Calculations on WMo2 (P4/nmm) with LDA (remark: doubtful) yield a mean density of states in a window of roughly ±0.2 eV centred on EF of 0.578 states/eV per atom.
With PET-MAD-S 1.6 (machine-learned potential), we obtain for Ta3W (Pm-3n) an atomic volume of 17.6 Å³ per atom.
Calculations on Cd1 O4 Zn3 (R-3m) with GGA-PBEsol yield an isotropic shear modulus μ (Hill approximation) of 59.93 GPa, a Hill Young's modulus EH of 161.3 GPa, an elastic constant C11 of 254.8 GPa, an elastic constant C12 of 138.4 GPa and an elastic constant C13 of 126.2 GPa.
Calculations on Al3 As3 In1 Sb1 (P3m1) with HSE yield an atomic volume of 25.8 Å³ per atom.
With HSE, we obtain for Mg1 Se2 Sn1 (P-3m1) an atomic volume of 24.3 Å³ per atom.
With GGA-PBEsol, we obtain for Ca1 P2 Zn2 (P-3m1) (+3% (0001) biaxial strain, out-of-plane dimension fixed) a calculated band gap of 0.63 eV.
With PET-OMAD-S (machine-learned potential), we obtain for zirconium germanate (I41/amd) an isotropic shear modulus μ (Hill approximation) of 81.85 GPa, a Hill Young's modulus EH of 215.8 GPa, an elastic constant C11 of 343.8 GPa, an elastic constant C12 of 74.27 GPa, an elastic constant C13 of 137.7 GPa and an elastic constant C33 of 417.7 GPa.
Calculations on Au1 Cl1 Rb2 (R3m) with PET-OMat-S (machine-learned potential) yield a bulk modulus of 11 GPa.
Calculations on Ag1 La1 Se3 Sr1 (C2/m) with PBEsol+D3(BJ) yield a directionally averaged hole effective mass (harmonic mean) of 0.378 mₑ.
With HSE, we obtain for Cu2 Mg1 O4 Si1 (C2/m) an atomic volume of 10.2 Å³ per atom.
With r2SCAN+SOC, we obtain for Al1 Sc2 Zn1 (Cmmm) a mean density of states in a window of roughly ±0.4 eV centred on EF of 0.571 states/eV per atom.
With MACE-MPA-0 (machine-learned potential), we obtain for In1 K1 S1 Te1 (Cc) (fixed AgInSTe cell) a lowest q = 0 optical phonon frequency ν_opt (minus sign if imaginary) of 44.32 cm⁻¹.
With GGA-PBEsol, we obtain for Zn3CdHg2Se4Te2 (Cm) an atomic volume of 27.2 Å³ per atom.
With evGW0@r2SCAN, we obtain for As1 B6 P2 Sb3 (P3m1) a calculated band gap of 0.81 eV.
Calculations on In1 N2 Y1 (P3m1) with GW (G0W0@PBE) yield a calculated band gap of 1.07 eV.
With PET-OMat-S (machine-learned potential), we obtain for magnesium sulfide (P42/mnm) (at 6 GPa) an orientation-averaged phonon thermal conductivity at 300 K of 29.63 W m-1 K-1 and a directionally averaged lattice thermal conductivity at 300 K without isotope scattering of 31.49 W m-1 K-1.
With PET-MAD-S 1.6 (machine-learned potential), we obtain for Ba6 Ca2 Sr1 Zn3 (Cmm2) (+3% (001) biaxial strain, out-of-plane dimension fixed) a lowest q = 0 optical phonon frequency ν_opt (minus sign if imaginary) of 35.63 cm⁻¹.
Calculations on ScAlN2 (P-4m2) (-1% biaxial strain in the (110) plane) with r²SCAN yield a strain energy of 1.468 meV atom⁻¹ and a mean in-plane stress (negative in compression) of -1.849 GPa.
Calculations on ZrCu2Ga (Fm-3m) with PET-OMAD-S (machine-learned potential) yield a lowest q = 0 optical phonon frequency ν_opt (minus sign if imaginary) of 134.8 cm⁻¹.
With GGA-PBEsol, we obtain for Fe5 Ir1 (C2/m) a formation energy of 0.00 eV per atom.
With LDA, we obtain for Al2SnSe (I-42d) a formation energy of -0.22 eV per atom.
Calculations on Nb1 Ni1 Te1 (P3m1) with BEEF-vdW yield a bulk modulus of 102 GPa.
With SG4, we obtain for C2 Ge1 Si7 (R3m) (at 6 GPa) an atomic volume of 15.1 Å³ per atom.
With GGA-PBEsol, we obtain for Mg3Hg4S5Se2 (R3m) an elastic constant C33 of 84.38 GPa, an elastic constant C44 of 13.17 GPa, a ν_VRH of 0.372, a longitudinal wave speed cL in a polycrystal of 3.684 km/s, a transverse sound velocity vt of the polycrystalline aggregate of 1.663 km/s and a Debye temperature ΘD from the average sound velocity of 190.6 K.
Calculations on Ca3 In2 O6 (I4/mmm) with vdW-DF2 yield a lowest q = 0 optical phonon frequency ν_opt (minus sign if imaginary) of -161.1 cm⁻¹.
Calculations on Ag1 Cu2 Zn1 (P4/mmm) with GGA-PBEsol yield an atomic volume of 13.2 Å³ per atom.
Calculations on lithium zirconium chloride (R-3) with optB88-vdW (remark: doubtful) yield a CBM effective mass of 3.27 mₑ.
With HSE, we obtain for F6 In2 Mn1 Zn1 (Fm-3m) ((110)-plane biaxial strain: +1%) a highest spin moment of any atom of 4.486 μB, a strain energy of 0.922 meV atom⁻¹ and a mean in-plane stress (negative in compression) of 0.981 GPa.
With GGA-PBEsol, we obtain for L11 CuNi (R-3m) (remark: doubtful) a mean density of states in a window of roughly ±0.4 eV centred on EF of 1.162 states/eV per atom, a spin polarization near the Fermi level of -16.84 % and a highest spin moment of any atom of 0.189 μB.
Calculations on Nb1 Pd2 (Immm) ((100)-plane biaxial strain: -1%) with GGA-PBEsol (remark: without LO-TO splitting) yield a highest-frequency Γ mode without LO–TO splitting of 209 cm⁻¹.
Calculations on Al2 As2 Ga1 N1 (Imm2) with r²SCAN yield an a of 3.748 angstrom, a cell length b of 11.24 angstrom, a unit-cell edge length c of 5.165 angstrom, a mass density of 4.388 g cm⁻³, a mean NN distance of 2.103 angstrom and a mean separation ⟨d⟩ between nitrogen and its 2 closest neighbors of 1.879 angstrom.
With optB88-vdW, we obtain for Ge1 Si5 (Imm2) a calculated minimum vertical band gap of 1.126 eV.